DFT results

crystal	symmetry	system	functional	result
ordered In$_{0.5}$Ga$_{0.5}$P$_{0.5}$As$_{0.5}$	P3m1	+3.6% shear deformation between [1$\bar{1}$00] and [11$\bar{2}$0]	GGA-PBE	⟨d$_{NN}$⟩ 2.499 Å; min. P–1NN distance 2.462 Å; maximum distance from P to its first-shell neighbors 2.583 Å
ZrTaW$_{2}$Si$_{8}$	C222	-3% [100] uniaxial strain, lateral dimensions fixed	GGA-PBEsol	⟨d$_{NN}$⟩ 2.525 Å; min. Ta–1NN distance 2.550 Å; maximum distance from Ta to its first-shell neighbors 3.208 Å
Chevrel-phase BaMo$_{6}$S$_{8}$	-	+1.6% (0001) biaxial strain, out-of-plane dimension fixed	GGA-PBEsol	⟨d$_{NN}$⟩ 2.439 Å; min. S–1NN distance 2.371 Å; maximum distance from S to its first-shell neighbors 2.604 Å
nickeline (NiAs)	-	+2% (10$\bar{1}$0) biaxial strain, out-of-plane dimension fixed	GGA-PBEsol	⟨d$_{NN}$⟩ 2.446 Å; min. As–1NN distance 2.446 Å; maximum distance from As to its first-shell neighbors 2.452 Å
L11 CuPt	-	lattice fixed to that of NiPt	GGA-PBE	⟨d$_{NN}$⟩ 2.641 Å; average distance from the Cu site to its 12 nearest neighbors 2.678 Å
TaNbCN	P3m1	+2.4% (11$\bar{2}$0) biaxial strain, out-of-plane dimension fixed	GGA-PBEsol	⟨d$_{NN}$⟩ 2.061 Å; min. Nb–1NN distance 2.078 Å; maximum distance from Nb to its first-shell neighbors 2.134 Å
Fe$_{2}$GaO$_{4}$	Imma	+2.4% (001) biaxial strain, out-of-plane dimension fixed	GGA-PBE	⟨d$_{NN}$⟩ 1.990 Å; min. O–1NN distance 1.938 Å; maximum distance from O to its first-shell neighbors 2.113 Å
AlBAs$_{2}$	-	atomically thin sheet	GGA-PBEsol	⟨d$_{NN}$⟩ 2.055 Å; height difference Δz between the highest and lowest atoms 0.000 Å; unit cell dimension a 3.644 Å; length of lattice vector b 6.582 Å; average first-shell bond length around the As site 2.007 Å
Ga2Se2Te	R3m	on the lattice of Sb2Se2Te	rev-vdW-DF2	⟨d$_{NN}$⟩ 2.753 Å; average distance from the Ga site to its 6 nearest neighbors 2.835 Å
LaCuOSe	P4/nmm	on the lattice of LaCuOTe	r²SCAN	⟨d$_{NN}$⟩ 2.503 Å; average distance from the Se site to its 4 nearest neighbors 2.584 Å
Al4PSb3	P-4m2	+3% shear strain between [001] and [110]	GGA-PBEsol	⟨d$_{NN}$⟩ 2.563 Å; min. P–1NN distance 2.446 Å; maximum distance from P to its first-shell neighbors 2.464 Å
BaNaP$_{6}$	Cm	+3.38% shear deformation between [001] and [010]	r²SCAN	⟨d$_{NN}$⟩ 2.402 Å; min. Ba–1NN distance 3.157 Å
PbZrO$_{3}$	Amm2	+1% (010) biaxial strain, out-of-plane dimension fixed	GGA-PBEsol	⟨d$_{NN}$⟩ 2.103 Å; min. O–1NN distance 2.020 Å; maximum distance from O to its first-shell neighbors 2.218 Å
KBiTe$_{2}$	R$\bar{3}$m	lattice fixed to that of TlBiTe$_{2}$	GGA-PBE	⟨d$_{NN}$⟩ 3.242 Å; average distance from the K site to its 6 nearest neighbors 3.478 Å
TaV$_{3}$O$_{8}$	Pmmm	lattice fixed to that of TaNb$_{3}$O$_{8}$	GGA-PBE	⟨d$_{NN}$⟩ 1.982 Å; average distance from the V site to its 6 nearest neighbors 2.049 Å
ordered Cd$_{0.5}$Zn$_{0.5}$Te	R3m	lattice fixed to that of MnZnTe$_{2}$	LDA	⟨d$_{NN}$⟩ 2.583 Å; average distance from the Cd site to its 4 nearest neighbors 2.685 Å
ordered HgSe$_{0.5}$Te$_{0.5}$	R$\bar{3}$m	lattice fixed to that of Cd$_{2}$SeTe	GGA-PBEsol	⟨d$_{NN}$⟩ 2.884 Å; average distance from the Hg site to its 6 nearest neighbors 2.913 Å
Co$_{2}$Ir	I4/mmm	lattice fixed to that of Co$_{2}$Cu	GGA-PBE	⟨d$_{NN}$⟩ 2.453 Å; average distance from the Ir site to its 12 nearest neighbors 2.552 Å
VW2MoS8	P-6m2	on the lattice of NbW2MoS8	PBE+D3(BJ)	⟨d$_{NN}$⟩ 2.399 Å; average distance from the V site to its 6 nearest neighbors 2.360 Å
epsilon-Ag$_{3}$Sn	-	+2.4% (001) biaxial strain, out-of-plane dimension fixed	GGA-PBEsol	⟨d$_{NN}$⟩ 2.942 Å; min. Sn–1NN distance 2.963 Å; maximum distance from Sn to its first-shell neighbors 3.031 Å
A15 Ta$_{3}$Au	-	+3% (110) biaxial strain, out-of-plane dimension fixed	GGA-PBEsol	⟨d$_{NN}$⟩ 2.709 Å; min. Au–1NN distance 2.927 Å; maximum distance from Au to its first-shell neighbors 2.971 Å
WSe$_{2}$	-	atomically thin sheet, lattice fixed to that of TiSe$_{2}$	GGA-PBEsol	⟨d$_{NN}$⟩ 2.559 Å; height difference Δz between the highest and lowest atoms 3.198 Å; average distance from the W site to its 6 nearest neighbors 2.559 Å
TaWTe$_{4}$	-	atomically thin sheet, +2% in-plane biaxial strain	GGA-PBEsol	⟨d$_{NN}$⟩ 2.745 Å; height difference Δz between the highest and lowest atoms 3.735 Å; min. W–1NN distance 2.728 Å; maximum distance from W to its first-shell neighbors 2.755 Å
NbW$_{2}$IrO$_{8}$	Cmmm	+3.38% shear deformation between [100] and [010]	GGA-PBE	⟨d$_{NN}$⟩ 1.991 Å; min. Nb–1NN distance 2.044 Å; maximum distance from Nb to its first-shell neighbors 2.053 Å